Computed values

* H2O2 adsorbed on Mo(110) precovered with 2.3 (EtCp) per nm², 1.75 nm² cell: optB88-vdW//rev-vdW-DF2 (remark: the same calculation in rev-vdW-DF2 missed its lab check on clean surfaces; an adsorbed state may be short-lived) E_ad (negative = bound) -0.58 eV
* Ru(dmpd)2 adsorbed on Ru(0001) precovered with 1.3 dmpd per nm², 1.59 nm² cell, dmpd: 2,4-dimethylpentadienyl: optB88-vdW//rev-vdW-DF2 (remark: the same calculation in rev-vdW-DF2 missed its lab check on clean surfaces) E_ad (negative = bound) -1.18 eV, adsorption energy relative to that on the clean surface (positive = destabilized) 0.23 eV